Simulation summary

When B2 IrAl is calculated with r2SCAN+DMFT at 600 K with a fixed double counting, the magnetic-ion contribution to the states at the poorer edge of the DMFT gap (0 if there is no gap or a wide band sets it) is 0.00 %.
We ran r2SCAN on Li2BaTe2 [I4/mmm] and found that its magnetization M is 0.00 Bohr magnetons per atom.
When Ni2Rh [I4/mmm] is calculated with r2SCAN, the maximum local magnetic moment is 0.92 μB, the μ0M is 0.84 T, the magnitude of the spin polarization at the Fermi level is 60 % and the E(lowest non-FM order) − E(FM) is 59 meV per magnetic atom.
When CsCl-type TiFe is calculated with r2SCAN, the K0 is 207 GPa.
We ran r2SCAN on Mg2Ge2As3P [C2] and found that its magnetization M is 0.00 Bohr magnetons per atom.
We ran r2SCAN on ZnIn2SnO6 [R3] and found that its shear modulus is 62 GPa and its Young's modulus E is 166 GPa.
When a (001)-oriented surface of Hf3V2Ga6 [Pmmn] is calculated with r2SCAN, the surface energy σ is 1.80 J m-2.
When a (221)-oriented surface of L12 Ni3Cu is calculated with r2SCAN, the E_vac − EF is 4.66 eV.